DFT results

Task: estimate the DD-PBE0 on HSE06 geometries result for a Ge–H defect pair (Ge_Al–Hᵢ) in wurtzite AlN (charge +1, spin 1/2, about Cs symmetry, nucleus: N with 4 Al at 1.87 to 1.90 Å, 2.32 Å from the atom with the most spin) (remark: this charge is never the stable one).
Answer: a_iso(¹⁴N) 8.62 MHz, nitrogen-14 anisotropic hyperfine parameter (A∥ − a)/2 3.11 MHz, quadrupolar coupling constant CQ for nitrogen-14 0.08 MHz and spin density integrated over the atom's Voronoi cell 0.055 electrons

Q: What does DFT-HSE06 give for Ir on the Si site in beta-Si₃N₄ in #176 (charge 0, spin 1/2, about Cs symmetry, nucleus: N with 2 Si at 1.71 Å and 1 Ir at 1.86 Å, 1.86 Å from the atom with the most spin)?
A: The a_iso(¹⁴N) is 12.4 MHz, the nitrogen-14 anisotropic hyperfine parameter (A∥ − a)/2 is 5.19 MHz, the quadrupolar coupling constant CQ for nitrogen-14 is 0.63 MHz, the η is 0.87, the spin density integrated over the atom's Voronoi cell is 0.079 electrons and the atomic s spin population ρs (PAW sphere) is 0.004 electrons.

Task: estimate the PBEsol on HSE06 geometries result for a C–vacancy defect pair (C_B–v_B) in c-BN (charge +1, spin 3/2, about Cs symmetry, nucleus: N with 1 C at 1.45 Å and 2 B at 1.56 Å, 2.82 Å from the atom with the most spin).
Answer: a_iso(¹⁴N) 13.4 MHz, nitrogen-14 anisotropic hyperfine parameter (A∥ − a)/2 6.60 MHz, quadrupolar coupling constant CQ for nitrogen-14 2.31 MHz and spin density integrated over the atom's Voronoi cell 0.374 electrons

Q: What does DFT-HSE06 give for interstitial Pt in wurtzite GaN in P63mc (charge +1, spin 1/2, about C1 symmetry, nucleus: N with 3 Ga at 1.90 to 2.05 Å and 1 Pt at 1.97 Å, 1.97 Å from the atom with the most spin)?
A: The a_iso(¹⁴N) is 9.77 MHz, the nitrogen-14 anisotropic hyperfine parameter (A∥ − a)/2 is 12.4 MHz, the quadrupolar coupling constant CQ for nitrogen-14 is -1.34 MHz, the η is 0.53, the spin density integrated over the atom's Voronoi cell is 0.239 electrons and the atomic s spin population ρs (PAW sphere) is 0.006 electrons.